First-principles data

Compound	Case	Functional	Free path beyond which half of the heat is carried at 300 K by the Boltzmann equation in r2SCAN [nm]
rocksaline MgN₂W	temperature: 300	DFT-r2SCAN	122.3